Computed values

amorphous InGaZnO4 cooled from the melt at 270 K/ps, O atom (neighbours Zn at 1.85 Å (which has 3 O), In at 2.03 Å (4 O), In at 2.22 Å (6 O); 3.19 Å from the defect) at an O vacancy (charge +2; the missing O was bonded to 2 In and 1 Zn; nearest metals Zn at 2.0 Å, In at 2.0 Å, In at 2.6 Å, Ga at 3.1 Å and Ga at 3.2 Å), 1 eV broadening, energy scale calibrated to ZnO's measured peak | LAK with a full core hole on r2SCAN geometries (remark: not checked against measurements; a learned potential made the glass) | O K-edge absorption cross section at the 1st of 3 peaks 1.06 Mb | absolute height of the 2nd of 3 peaks in the oxygen K-edge absorption spectrum 0.70 Mb | σ_peak (O K-edge XAS, peak 3 of 3) 0.52 Mb
amorphous InZnO_x (In/Zn = 5/1), O atom (neighbours Zn at 2.11 Å (which has 5 O), In at 2.14 Å (6 O), In at 2.16 Å (5 O), In at 2.23 Å (6 O)), defect-free, quenched sample 6, 1 eV broadening, energy scale calibrated to ZnO's measured peak | r2SCAN with a full core hole (remark: not checked against measurements; a learned potential made the glass) | O K-edge absorption cross section at the 1st of 3 peaks 1.18 Mb | absolute height of the 2nd of 3 peaks in the oxygen K-edge absorption spectrum 0.72 Mb | σ_peak (O K-edge XAS, peak 3 of 3) 0.43 Mb
amorphous In-Ga oxide (In:Ga = 2:1), O atom (of a hydroxyl; neighbours In at 2.03 Å (which has 4 O), In at 2.17 Å (6 O); H at 0.969 Å; 0.97 Å from the defect) at interstitial H (charge +1; as a hydroxyl; nearest metals In at 2.4 Å, In at 2.4 Å, In at 3.0 Å, Ga at 3.1 Å and Ga at 3.1 Å), 1 eV broadening, energy scale calibrated to ZnO's measured peak | LAK with a full core hole on r2SCAN geometries (remark: not checked against measurements; a learned potential made the glass) | O K-edge absorption cross section at the 1st of 3 peaks 1.56 Mb | absolute height of the 2nd of 3 peaks in the oxygen K-edge absorption spectrum 0.84 Mb | σ_peak (O K-edge XAS, peak 3 of 3) 0.54 Mb
amorphous In-Ga oxide (In:Ga = 1:2), O atom (neighbours Ga at 1.82 Å (which has 4 O), In at 2.11 Å (6 O), In at 2.14 Å (6 O); 3.88 Å from the defect) at an O vacancy (charge 0; the missing O was bonded to 1 In and 2 Ga; nearest metals Ga at 1.6 Å, Ga at 1.8 Å, In at 2.2 Å, Ga at 3.2 Å and Ga at 3.5 Å), 1 eV broadening, energy scale calibrated to ZnO's measured peak | r2SCAN with a full core hole (remark: not checked against measurements; a learned potential made the glass) | O K-edge absorption cross section at the 1st of 3 peaks 1.16 Mb | absolute height of the 2nd of 3 peaks in the oxygen K-edge absorption spectrum 0.81 Mb | σ_peak (O K-edge XAS, peak 3 of 3) 0.80 Mb
non-crystalline In–Ga–Zn oxide with [In]:[Ga]:[Zn] = 1:2:1, O atom (neighbours Zn at 1.97 Å (which has 5 O), In at 2.06 Å (5 O), In at 2.12 Å (6 O)), defect-free, quenched sample 7, 1 eV broadening, energy scale calibrated to ZnO's measured peak | LAK with a full core hole on r2SCAN geometries (remark: not checked against measurements; a learned potential made the glass) | O K-edge absorption cross section at the 1st of 3 peaks 0.84 Mb | absolute height of the 2nd of 3 peaks in the oxygen K-edge absorption spectrum 0.58 Mb | σ_peak (O K-edge XAS, peak 3 of 3) 0.44 Mb
amorphous GaZnO_x (Ga/Zn = 1/5), O atom (neighbours Zn at 1.79 Å (which has 3 O), Zn at 1.91 Å (4 O), Zn at 1.91 Å (4 O); 3.02 Å from the defect) at an O vacancy (charge 0; the missing O was bonded to 1 Ga and 2 Zn; nearest metals Ga at 1.5 Å, Zn at 1.5 Å, Zn at 2.2 Å, Zn at 3.2 Å and Zn at 3.6 Å), 1 eV broadening, energy scale calibrated to ZnO's measured peak | r2SCAN with a full core hole (remark: not checked against measurements; a learned potential made the glass) | O K-edge absorption cross section at the 1st of 4 peaks 0.90 Mb | absolute height of the 2nd of 4 peaks in the oxygen K-edge absorption spectrum 0.77 Mb | σ_peak (O K-edge XAS, peak 3 of 4) 0.52 Mb | absolute height of the 4th of 4 oxygen K-edge XAS peaks 0.53 Mb
amorphous GaZnO_x (Ga/Zn = 5/1), O atom (neighbours Ga at 1.82 Å (which has 4 O), Ga at 1.84 Å (4 O), Zn at 1.99 Å (4 O)), defect-free, quenched sample 5, 1 eV broadening, energy scale calibrated to ZnO's measured peak | r2SCAN with a full core hole (remark: not checked against measurements; a learned potential made the glass) | O K-edge absorption cross section at the 1st of 3 peaks 1.20 Mb | absolute height of the 2nd of 3 peaks in the oxygen K-edge absorption spectrum 0.43 Mb | σ_peak (O K-edge XAS, peak 3 of 3) 0.42 Mb
amorphous Ga-Zn oxide (Ga:Zn = 1:2), O atom (neighbours Ga at 1.80 Å (which has 4 O), Zn at 1.88 Å (4 O), Zn at 1.93 Å (5 O)), defect-free, quenched sample 2, 1 eV broadening, energy scale calibrated to ZnO's measured peak | LAK with a full core hole on r2SCAN geometries (remark: not checked against measurements; a learned potential made the glass) | O K-edge absorption cross section at the 1st of 4 peaks 0.90 Mb | absolute height of the 2nd of 4 peaks in the oxygen K-edge absorption spectrum 1.10 Mb | σ_peak (O K-edge XAS, peak 3 of 4) 0.67 Mb | absolute height of the 4th of 4 oxygen K-edge XAS peaks 0.47 Mb
amorphous In-Ga-Zn oxide (In:Ga:Zn = 3:2:1), O atom (neighbours Ga at 1.86 Å (which has 4 O), Ga at 2.02 Å (5 O), In at 2.12 Å (6 O), In at 2.18 Å (6 O)), defect-free, quenched sample 5, 1 eV broadening, energy scale calibrated to ZnO's measured peak | r2SCAN with half a core hole (remark: not checked against measurements; a learned potential made the glass) | O K-edge absorption cross section at the 1st of 2 peaks 1.25 Mb | absolute height of the 2nd of 2 peaks in the oxygen K-edge absorption spectrum 0.90 Mb
amorphous GaZnO_x (Ga/Zn = 2/1), O atom (neighbours Ga at 1.85 Å (which has 4 O), Ga at 1.92 Å (4 O), Ga at 1.96 Å (5 O); 2.21 Å from the defect) at an O vacancy (charge +2; the missing O was bonded to 3 Ga; nearest metals Ga at 2.0 Å, Ga at 2.2 Å, Ga at 2.4 Å, Zn at 3.1 Å and Ga at 3.1 Å), 1 eV broadening, energy scale calibrated to ZnO's measured peak | r2SCAN with half a core hole (remark: not checked against measurements; a learned potential made the glass) | O K-edge absorption cross section at the 1st of 3 peaks 1.27 Mb | absolute height of the 2nd of 3 peaks in the oxygen K-edge absorption spectrum 0.89 Mb | σ_peak (O K-edge XAS, peak 3 of 3) 0.53 Mb
non-crystalline In–Ga–Zn oxide with [In]:[Ga]:[Zn] = 1:4:1, O atom (of a hydroxyl; neighbours Ga at 1.85 Å (which has 4 O), In at 2.22 Å (6 O); H at 0.969 Å; 0.97 Å from the defect) at interstitial H (charge +1; as a hydroxyl; nearest metals Ga at 2.5 Å, In at 2.7 Å, Ga at 2.8 Å, In at 3.1 Å and Ga at 3.2 Å), 1 eV broadening, energy scale calibrated to ZnO's measured peak | LAK with a full core hole on r2SCAN geometries (remark: not checked against measurements; a learned potential made the glass) | O K-edge peak absorption cross section (single peak) 1.44 Mb